DFT-r2SCAN predicts that Au2 Ca2 Cu3 (C2/m, no. 12) has a volume of 18.9 A^3/atom.
PET-OMAD-S (machine-learned potential) gives Bi1 Sc1 Se5 Sn2 (Cmc21, no. 36) a volume of 27.5 A^3/atom.